Computed values

Ga1 S1, As incorporated on the S sublattice in a sheet, under +1.2% of biaxial strain in its plane, 5.56% As by GGA-PBE -> ionization energy 5.87 eV
Zn2NCl (space group R3m), sheet, 1 layer by PBE+D3(BJ) (remark: doubtful) -> ionization energy 4.04 eV
Mg1 O4 Zn3(112̄0) surface (space group P3m1, No. 156), 4.9 Å film by GGA-PBEsol -> ionization energy 5.85 eV
CsRbTiF6 (space group P3m1), (11-20) surface, 6.0 Å film by GGA-PBE -> ionization energy 7.54 eV
wurtzite GaAs(101̄0) surface, 10.6 Å film by DFT-LDA -> ionization energy 5.13 eV; vs experimental value: GaAs (F-43m): ionisation energy 5.56 eV
Bi1 Sb1 Se1 Te2 (space group C2/m, No. 12), isolated sheet, 1 layer by HSE06@PBE -> ionization energy 5.24 eV
stishovite (SiO₂), (110)-oriented surface, 11.9 Å film by GGA-PBE -> ionization energy 7.96 eV; vs experimental value: SiO2 (amorphous): ionisation energy 9.4 eV
MgLiP (space group P-62m), (10-10) surface, 5.7 Å film by LAK -> ionization energy 4.10 eV
Ba1 Cd1 F1 P1(100) surface (space group P4/nmm, No. 129), 13.1 Å film by GGA-PBE -> ionization energy 3.66 eV
O1 Sn1 (space group Pmn2₁, No. 31), isolated sheet, 3 layers by DFT-LDA -> ionization energy 5.23 eV; vs experimental value: O1 Sn1 (P4/nmm): ionisation energy 4.65 eV (film, p-type, measured in air, photoelectron spectroscopy in air)
Al1 Co1 O3(0001) surface (space group R3̄, No. 148), 8.6 Å film by GGA-PBEsol -> ionization energy 6.76 eV
N2 Si1 Zn1(112̄0) surface (space group P3m1, No. 156), 7.7 Å film by GGA-PBE -> ionization energy 5.20 eV